First-principles data

With PBE0-D3(BJ)//ωB97X-D3(BJ), we obtain for the reaction ZnCl$_2$(CO)(g) + e⁻ → ZnCl$_2$⁻(g) + CO⁺(g) + e⁻ (remark: not checked against measurements) a thermodynamic threshold energy at 0 K of 13.02 eV.
With rev-vdW-DF2 with HSE06 band edges, we obtain for an iron interstitial defect in beta-Ga$_2$O$_3$ (space group No. 12) (chemical potentials referenced to the elemental phases) (remark: a lower state may be missing; an unsure finite-size correction; not checked against measurements) a formation energy with the Fermi level at midgap of 1.71 eV and a most stable charge state with the Fermi level at midgap of 3 e.
With ωB97M-V/SMD//B3LYP-D4, we obtain for the aqueous Si(OH)$_2$F-OSi(OH)$_3$ + H$_3$PO$_4$ reaction (Si–O cleavage, SiO$_2$ cluster model) (explicit solvation by 3 further H2O, 1 mol dm⁻³ etchant, associative mechanism as an alternative to the lowest route found) (remark: this method missed its lab check) a largest free energy barrier at 25 °C measured from the reactants or any preceding minimum of 65.5 kJ/mol.
Calculations on the ligand transfer F* + AlH(CH3)2 → H* + AlF(CH3)2, which hands H to a top Al atom (originally bonded to 2 O and 2 F) on amorphous Al2O3 with 7.2 F per nm² (1.11 nm² cell) with HSE06-D3(BJ)//r²SCAN+rVV10 (remark: not checked against measurements; one patch of a glass that a learned potential made; the surface is metastable, as it has a lower form) yield a ΔE$_{ads}$ before reaction (negative if bound) of -1.91 eV and a ΔE$_{rxn}$ (separated reactants → separated products) of -0.15 eV.
Calculations on a carbon interstitial defect in ScAl$_7$N$_8$ (space group No. 8) (ordered alloy) with HSE06 (remark: a lower state may be missing; this method missed its lab check) yield a highest thermodynamically stable charge state of 4 e and a lowest charge state that is stable of -2 e.
Calculations on Hhfac adsorbed on Rh(111) (Hhfac: hexafluoroacetylacetone (enol)) with detailed balance with unit sticking on rev-vdW-DF2 (remark: this method missed its lab check on binding energies) yield a log10 of the desorption rate constant in s⁻¹ at 200 °C of -0.7, a log10 of the desorption rate constant in s⁻¹ at 300 °C of 2.8 and a log10 of the desorption rate constant in s⁻¹ at 400 °C of 5.2.
With r²SCAN+rVV10, we obtain for a Pca2_1 ZrO$_2$ (101) slab in vacuum (8 cation layers) (polar axis c, with 1 × (O²⁻ added on the positive face and O²⁻ taken off on the negative face) per 37 Å² cell) (remark: not checked against measurements; the k-mesh can miss a band edge) an electron affinity (EA) based on the bulk conduction band edge, on the face with positive polarisation charge of 2.37 eV and an electron affinity χ of the negatively poled surface, referenced to the bulk conduction band minimum of 1.16 eV.
Calculations on the reaction O-H* + Hf(OtBu)4 → O-Hf(OtBu)3* + tBuOH (Hf(OtBu)4 = tetrakis(tert-butoxo)hafnium) on a-TiO$_2$ slab with 4.1 surface OH per nm² (supercell area 1.46 nm², p$_{gas}$ = 10 Pa) with transition-state theory on rev-vdW-DF2//r²SCAN+rVV10 (remark: this method missed its lab check on sticking probabilities; an upper limit; crowded by its periodic images; no saddle was found; one patch of a glass that a learned potential made; the path is probably at a poor site) yield a log10(r$_{net}$ / s⁻¹) per site at 150 °C, competing reactions neglected of 4.1, a log10(r$_{net}$ / s⁻¹) per site at 250 °C, competing reactions neglected of 4.0, a log10(r$_{net}$ / s⁻¹) per site at 350 °C, competing reactions neglected of 4.0 and a log10(r$_{net}$ / s⁻¹) per site at 450 °C, competing reactions neglected of 3.9.